First-principles data

[r2SCAN meta-GGA] CoNiSi4 (I41/amd, tetragonal): bulk elastic modulus = 190 GPa